Computed values

hexagonal MoCoP2 [P63/mmc]
functional: r²SCAN
Mo 4d electron count per atom (filled states): 5.5
molybdenum 4d band centre (filled states only, Fermi level at zero): -3.31 eV
Co 3d electron count per atom (filled states): 8.0
cobalt 3d band centre (filled states only, Fermi level at zero): -2.32 eV
P 3p electron count per atom (filled states): 3.5
phosphorus 3p band centre (filled states only, Fermi level at zero): -4.87 eV

monoclinic Ca5Ag4 [C2/m]
functional: r²SCAN
400–700 nm absorption cross section per volume of a sphere in water in the small-particle limit: 51 μm²/μm³
700–1350 nm absorption cross section per volume of a sphere in water in the small-particle limit: 5.2 μm²/μm³

monoclinic C10H14CoN8O2 [C2/m]
functional: r2SCAN+rVV10 shifted to the HSE06 gap
long-wavelength refractive index: 1.62
electronic part of the relative permittivity (εel): 2.61
n at 589 nm: 1.63
Δn (long-wavelength limit): 0.211
double refraction for 589 nm light: 0.227
Abbe's number: 49

trigonal RbAgTcCl6 [P-31c]
functional: r2SCAN+rVV10 shifted to the HSE06 gap
refractive index perpendicular to the c axis at 589 nm: 2.02
nc(589 nm): 1.87